compound	symmetry	system	method	remark	result	lab value
orthorhombic cadmium metavanadate	Amm2	-	DFT-r2SCAN	-	me* 1.61 m₀	-
tetragonal stannic oxide	I4/m	-	AM05	-	me* 0.30 m₀	SnO2 (P42/mnm): electron mass = 0.3 m_e (density-of-states)
Xe	P63/mmc	-	HSE06+D3	doubtful: the cell may not be fully relaxed	volume 72 Å3/atom	-
monoclinic BiSb3S2Se2Te2	Pm	-3.6% uniaxial strain along [100]	GLLB-SC	-	calculated band gap Eg 0.7 eV	-